Calculated properties

Calculations on gaseous Mg(O2CH)2 (name: bis(formato)magnesium) with G0W0@ωB97X-D3(BJ)//ωB97X-D3(BJ) (remark: not checked against measurements) yield an ionization energy of occupied level 2, counted from the highest, degenerate levels grouped of 12.4 eV, an ionization energy of occupied level 3, counted from the highest, degenerate levels grouped of 13.1 eV, an ionization energy of occupied level 4, counted from the highest, degenerate levels grouped of 15.8 eV, an ionization energy of occupied level 5, counted from the highest, degenerate levels grouped of 16.6 eV, an ionization energy of occupied level 6, counted from the highest, degenerate levels grouped of 17.5 eV and an ionization energy of occupied level 7, counted from the highest, degenerate levels grouped of 20.8 eV.

With G0W0@ωB97X-D3(BJ)//ωB97X-D3(BJ), we obtain for gaseous SnMeI3 (name: triiodo(methyl)tin) (remark: not checked against measurements) an ionization energy of occupied level 2, counted from the highest, degenerate levels grouped of 10.0 eV, an ionization energy of occupied level 3, counted from the highest, degenerate levels grouped of 10.2 eV, an ionization energy of occupied level 4, counted from the highest, degenerate levels grouped of 11.7 eV, an ionization energy of occupied level 5, counted from the highest, degenerate levels grouped of 11.9 eV, an ionization energy of occupied level 6, counted from the highest, degenerate levels grouped of 15.0 eV and an ionization energy of occupied level 7, counted from the highest, degenerate levels grouped of 15.8 eV.

With G0W0@ωB97X-D3(BJ)//ωB97X-D3(BJ), we obtain for gaseous SnH2(OMe)2 (name: dihydridodimethoxotin) (remark: not checked against measurements) an ionization energy of occupied level 2, counted from the highest, degenerate levels grouped of 10.8 eV, an ionization energy of occupied level 3, counted from the highest, degenerate levels grouped of 11.4 eV, an ionization energy of occupied level 4, counted from the highest, degenerate levels grouped of 12.5 eV, an ionization energy of occupied level 5, counted from the highest, degenerate levels grouped of 13.9 eV, an ionization energy of occupied level 6, counted from the highest, degenerate levels grouped of 15.0 eV and an ionization energy of occupied level 7, counted from the highest, degenerate levels grouped of 15.1 eV.

Calculations on gaseous InF2Br (name: bromodifluoroindium) with G0W0@ωB97X-D3(BJ)//ωB97X-D3(BJ) (remark: not checked against measurements) yield an ionization energy of occupied level 2, counted from the highest, degenerate levels grouped of 13.0 eV, an ionization energy of occupied level 3, counted from the highest, degenerate levels grouped of 14.1 eV, an ionization energy of occupied level 4, counted from the highest, degenerate levels grouped of 14.6 eV, an ionization energy of occupied level 5, counted from the highest, degenerate levels grouped of 14.6 eV, an ionization energy of occupied level 6, counted from the highest, degenerate levels grouped of 16.3 eV and an ionization energy of occupied level 7, counted from the highest, degenerate levels grouped of 24.7 eV.

With G0W0@ωB97X-D3(BJ)//ωB97X-D3(BJ), we obtain for gaseous ZnEt2(OH2) (name: aquadiethylzinc) (remark: not checked against measurements) an ionization energy of occupied level 2, counted from the highest, degenerate levels grouped of 9.9 eV, an ionization energy of occupied level 3, counted from the highest, degenerate levels grouped of 11.8 eV, an ionization energy of occupied level 4, counted from the highest, degenerate levels grouped of 12.0 eV, an ionization energy of occupied level 5, counted from the highest, degenerate levels grouped of 12.2 eV, an ionization energy of occupied level 6, counted from the highest, degenerate levels grouped of 12.5 eV and an ionization energy of occupied level 7, counted from the highest, degenerate levels grouped of 13.2 eV.

Calculations on gaseous AlCl2(SH) (name: dichloro(sulfanyl)aluminium) with G0W0@ωB97X-D3(BJ)//ωB97X-D3(BJ) (remark: not checked against measurements) yield an ionization energy of occupied level 2, counted from the highest, degenerate levels grouped of 11.9 eV, an ionization energy of occupied level 3, counted from the highest, degenerate levels grouped of 12.3 eV, an ionization energy of occupied level 4, counted from the highest, degenerate levels grouped of 13.0 eV, an ionization energy of occupied level 5, counted from the highest, degenerate levels grouped of 13.7 eV, an ionization energy of occupied level 6, counted from the highest, degenerate levels grouped of 14.7 eV and an ionization energy of occupied level 7, counted from the highest, degenerate levels grouped of 15.7 eV.

Calculations on gaseous SnCp(OH) (name: (cyclopentadienyl)(hydroxo)tin) with G0W0@ωB97X-D3(BJ)//ωB97X-D3(BJ) (remark: not checked against measurements) yield an ionization energy of occupied level 2, counted from the highest, degenerate levels grouped of 8.7 eV, an ionization energy of occupied level 3, counted from the highest, degenerate levels grouped of 9.3 eV, an ionization energy of occupied level 4, counted from the highest, degenerate levels grouped of 11.0 eV, an ionization energy of occupied level 5, counted from the highest, degenerate levels grouped of 12.4 eV, an ionization energy of occupied level 6, counted from the highest, degenerate levels grouped of 13.0 eV and an ionization energy of occupied level 7, counted from the highest, degenerate levels grouped of 13.5 eV.